formula  symmetry  theory  remark  relative energy vs. the P-4m2 polymorph [meV per atom]
MgZnO2  R-3m  LDA+U  -  -43.05
ZnCdTe2  I-42d  PBE  doubtful: it includes the strain energy of another functional's geometry  -9.12
HfZrO4  P21/c  PBEsol  -  34.04
M'-YTaO4  P2/c  r2SCAN  -  -237.6
CdZnSe2  P3m1  PET-OMat-S (machine-learned potential)  -  12.20
M-type LuTaO4  -  PBE  -  -192.7
Cd2SeTe  R3m  MACE-MPA-0 (machine-learned potential)  -  -0.66
HfSnO4  I41/a  PBEsol  -  -20.75
HfZrSe4  Cmmm  PBEsol  -  -115.3
ScTaO4  C2/c  PBEsol  -  -73.81
AlTaO4  C2/c  SevenNet-0 (machine-learned potential)  -  -157.4
CdZnO2  R-3m  MACE-MPA-0 (machine-learned potential)  -  74.71